First-principles data

Crystal  Space group  System  Theory  Calculated lowest direct bandgap [eV]  observed
TiO2  P3121  +1.5% uniaxial strain along [0001]  LDA  3.221  unstrained TiO2 (anatase, I41/amd): smallest direct gap = 3.5 eV